When the reaction CH3OH* → CH2OH* + H* on Mo(110) precovered with 5.3 Cl per nm² (1.12 nm² cell) is calculated with harmonic transition-state theory on r2SCAN+rVV10//rev-vdW-DF2 (remark: the same calculation in rev-vdW-DF2 missed its lab check on clean surfaces' barriers; the barrier may be too high, as the path starts above the reactants' lowest state; any barrier to entering the layer is left out), the log₁₀ of the reaction probability per gas-surface collision at 300 °C, without blocking by the layer is -5.3.
When H2(ads) → 2 H(ads) on Ru(0001) covered with 5.9 C2H5 nm⁻² (1.02 nm² cell) is calculated with harmonic transition-state theory on rev-vdW-DF2 (remark: this method missed its lab check on clean surfaces' barriers; any barrier to entering the layer is left out; no saddle, as the path falls straight to the products), the log₁₀ of the reaction probability per gas-surface collision at 300 °C, without blocking by the layer is -0.3.
When the formation of Ir(CO)3* and CH2CHCH2* from Ir(CH2CHCH2)(CO)3* on the (111) facet of Ir already carrying 3.1 CH2CHCH2* per nm² (1.61 nm² cell) is calculated with harmonic transition-state theory on optB88-vdW//rev-vdW-DF2 (remark: the same calculation in rev-vdW-DF2 missed its lab check on clean surfaces' barriers; the barrier may be far too high, as the path may not begin at the reactant's lowest pose; may be too fast, as any rise to the separated fragments isn't counted), the log₁₀ of the reaction probability per gas-surface collision at 300 °C, without blocking by the layer is 0.0.
We ran harmonic transition-state theory on rev-vdW-DF2 on the reaction CH3CH2OH* → CH2CH2OH* + H* on Rh(111) precovered with 9.9 F per nm² (1.01 nm² cell) (remark: this method missed its lab check on clean surfaces' barriers; any barrier to entering the layer is left out) and found that its log₁₀ of the reaction probability per gas-surface collision at 300 °C, without blocking by the layer is 0.0.